[r2SCAN] Mg₇Au₂In (I4/mmm, no. 139): ħω_p (intraband, unscreened) = 6.20 eV, lowest principal unscreened plasma frequency = 5.46 eV, lowest plasmon energy ħω_pl = 10.01 eV, plasmonic quality factor −ε1/ε2 at 633 nm = 0.57, solar absorptivity of the opaque material = 25 %, T_vis of a 10 nm film = 19 %
[r2SCAN] KNi₂In₉ (P6/mmm, no. 191): ħω_p (intraband, unscreened) = 3.95 eV, lowest principal unscreened plasma frequency = 3.49 eV, lowest plasmon energy ħω_pl = 11.56 eV, plasmonic quality factor −ε1/ε2 at 633 nm = 0.53, solar absorptivity of the opaque material = 32 %, T_vis of a 10 nm film = 18 %
[r2SCAN] LaNi₂AsN (Cmcm, no. 63): ħω_p (intraband, unscreened) = 3.16 eV, lowest principal unscreened plasma frequency = 2.87 eV, lowest plasmon energy ħω_pl = 15.11 eV, solar absorptivity of the opaque material = 49 %, T_vis of a 10 nm film = 39 %, width of the energy range where the principal components of Re ε differ in sign = 0.00 eV
[r2SCAN] Ni₄PtIn (F-43m, no. 216): ħω_p (intraband, unscreened) = 4.87 eV, plasmonic quality factor −ε1/ε2 at 633 nm = 0.43, solar absorptivity of the opaque material = 33 %, T_vis of a 10 nm film = 23 %, average imaginary part of the interband relative permittivity (800–2500 nm) = 43
[r2SCAN] Ta₂RuPt₆ (C2/m, no. 12): ħω_p (intraband, unscreened) = 3.63 eV, lowest principal unscreened plasma frequency = 3.37 eV, lowest plasmon energy ħω_pl = 13.20 eV, plasmonic quality factor −ε1/ε2 at 633 nm = 0.01, solar absorptivity of the opaque material = 38 %, T_vis of a 10 nm film = 16 %
[r2SCAN] AgGa₂ (P-3m1, no. 164): ħω_p (intraband, unscreened) = 8.55 eV, lowest principal unscreened plasma frequency = 6.54 eV, lowest plasmon energy ħω_pl = 12.26 eV, plasmonic quality factor −ε1/ε2 at 633 nm = 0.89, solar absorptivity of the opaque material = 20 %, T_vis of a 10 nm film = 14 %
[r2SCAN] La₂MgGa₇ (P-4m2, no. 115): ħω_p (intraband, unscreened) = 4.17 eV, lowest principal unscreened plasma frequency = 4.11 eV, lowest plasmon energy ħω_pl = 13.34 eV, solar absorptivity of the opaque material = 37 %, T_vis of a 10 nm film = 16 %, width of the energy range where the principal components of Re ε differ in sign = 0.00 eV
[r2SCAN] LaAg₆Zn₆ (Immm, no. 71): ħω_p (intraband, unscreened) = 5.01 eV, lowest principal unscreened plasma frequency = 4.94 eV, lowest plasmon energy ħω_pl = 9.17 eV, plasmonic quality factor −ε1/ε2 at 633 nm = 1.0, solar absorptivity of the opaque material = 26 %, T_vis of a 10 nm film = 29 %
[r2SCAN] Ca₈Au₂N₃ (C2/m, no. 12): ħω_p (intraband, unscreened) = 2.22 eV, lowest principal unscreened plasma frequency = 0.98 eV, lowest plasmon energy ħω_pl = 1.76 eV, photon-energy span of the clear window above the plasmon = 0.00 eV, solar absorptivity of the opaque material = 62 %, T_vis of a 10 nm film = 69 %
[r2SCAN] Pt₂AuAl₂ (P4/mbm, no. 127): ħω_p (intraband, unscreened) = 5.47 eV, lowest principal unscreened plasma frequency = 4.83 eV, lowest plasmon energy ħω_pl = 17.41 eV, solar absorptivity of the opaque material = 41 %, T_vis of a 10 nm film = 22 %, width of the energy range where the principal components of Re ε differ in sign = 0.00 eV
[r2SCAN] Sr₂CuAu₆Sn (C2/m, no. 12): ħω_p (intraband, unscreened) = 4.01 eV, lowest principal unscreened plasma frequency = 2.83 eV, plasmonic quality factor −ε1/ε2 at 633 nm = 0.64, solar absorptivity of the opaque material = 34 %, T_vis of a 10 nm film = 32 %, width of the energy range where the principal components of Re ε differ in sign = 0.00 eV
[r2SCAN+rVV10] Ac₄B₄Br₅ (C2/m, no. 12): ħω_p (intraband, unscreened) = 1.71 eV, lowest principal unscreened plasma frequency = 0.04 eV, lowest plasmon energy ħω_pl = 1.84 eV, interband threshold energy Eib = 0.43 eV, photon-energy span of the clear window above the plasmon = 0.00 eV, solar absorptivity of the opaque material = 69 %
[r2SCAN] L12 VRh₃: ħω_p (intraband, unscreened) = 5.68 eV, lowest plasmon energy ħω_pl = 9.47 eV, plasmonic quality factor −ε1/ε2 at 633 nm = 0.10, solar absorptivity of the opaque material = 26 %, T_vis of a 10 nm film = 5 %, average imaginary part of the interband relative permittivity (800–2500 nm) = 72
[r2SCAN] V₆AlAs (Pm-3, no. 200): ħω_p (intraband, unscreened) = 3.21 eV, lowest plasmon energy ħω_pl = 21.22 eV, plasmonic quality factor −ε1/ε2 at 633 nm = 0.00, solar absorptivity of the opaque material = 38 %, T_vis of a 10 nm film = 15 %, average imaginary part of the interband relative permittivity (800–2500 nm) = 47
[r2SCAN] MgPt₂Al₅ (Immm, no. 71): ħω_p (intraband, unscreened) = 5.43 eV, lowest principal unscreened plasma frequency = 4.85 eV, lowest plasmon energy ħω_pl = 17.28 eV, plasmonic quality factor −ε1/ε2 at 633 nm = 0.35, solar absorptivity of the opaque material = 36 %, T_vis of a 10 nm film = 24 %
[r2SCAN+rVV10] AgSn₂Sb₂ (C2/m, no. 12): ħω_p (intraband, unscreened) = 4.84 eV, lowest principal unscreened plasma frequency = 4.34 eV, lowest plasmon energy ħω_pl = 13.81 eV, solar absorptivity of the opaque material = 38 %, T_vis of a 10 nm film = 10 %, width of the energy range where the principal components of Re ε differ in sign = 0.00 eV
[r2SCAN] rhodium germanide (Pnma, no. 62): ħω_p (intraband, unscreened) = 4.15 eV, lowest principal unscreened plasma frequency = 2.49 eV, lowest plasmon energy ħω_pl = 20.45 eV, solar absorptivity of the opaque material = 51 %, T_vis of a 10 nm film = 21 %, width of the energy range where the principal components of Re ε differ in sign = 0.26 eV
[r2SCAN] YCoIn₄Ga (P4/mmm, no. 123): ħω_p (intraband, unscreened) = 4.53 eV, lowest principal unscreened plasma frequency = 3.59 eV, lowest plasmon energy ħω_pl = 12.83 eV, solar absorptivity of the opaque material = 38 %, T_vis of a 10 nm film = 13 %, width of the energy range where the principal components of Re ε differ in sign = 0.00 eV
[r2SCAN] Ca4AgGa (C2/c): ħω_p (intraband, unscreened) = 2.60 eV, lowest principal unscreened plasma frequency = 2.24 eV, lowest plasmon energy ħω_pl = 10.11 eV, plasmonic quality factor −ε1/ε2 at 633 nm = 1.0, solar absorptivity of the opaque material = 33 %, T_vis of a 10 nm film = 46 %
[r2SCAN] ScZr2AlC (P4/mmm): ħω_p (intraband, unscreened) = 3.77 eV, lowest principal unscreened plasma frequency = 3.68 eV, lowest plasmon energy ħω_pl = 15.79 eV, solar absorptivity of the opaque material = 52 %, T_vis of a 10 nm film = 18 %, width of the energy range where the principal components of Re ε differ in sign = 0.00 eV
[r2SCAN] Ti₃Nb₂Pt (Cmmm, no. 65): ħω_p (intraband, unscreened) = 4.08 eV, lowest principal unscreened plasma frequency = 3.92 eV, lowest plasmon energy ħω_pl = 11.30 eV, plasmonic quality factor −ε1/ε2 at 633 nm = 0.23, solar absorptivity of the opaque material = 34 %, T_vis of a 10 nm film = 18 %
[r2SCAN] BaRh2AsP (Cmcm): ħω_p (intraband, unscreened) = 2.97 eV, lowest principal unscreened plasma frequency = 2.65 eV, lowest plasmon energy ħω_pl = 13.36 eV, solar absorptivity of the opaque material = 52 %, T_vis of a 10 nm film = 39 %, width of the energy range where the principal components of Re ε differ in sign = 0.00 eV
[r2SCAN] SrPd₄Zn₂Al (R-3m, no. 166): ħω_p (intraband, unscreened) = 5.49 eV, lowest principal unscreened plasma frequency = 3.98 eV, lowest plasmon energy ħω_pl = 10.76 eV, plasmonic quality factor −ε1/ε2 at 633 nm = 0.69, solar absorptivity of the opaque material = 32 %, T_vis of a 10 nm film = 40 %
[r2SCAN] Nb₄RuIr₃ (Pmmm, no. 47): ħω_p (intraband, unscreened) = 7.18 eV, lowest principal unscreened plasma frequency = 6.96 eV, lowest plasmon energy ħω_pl = 12.99 eV, solar absorptivity of the opaque material = 35 %, T_vis of a 10 nm film = 12 %, width of the energy range where the principal components of Re ε differ in sign = 0.00 eV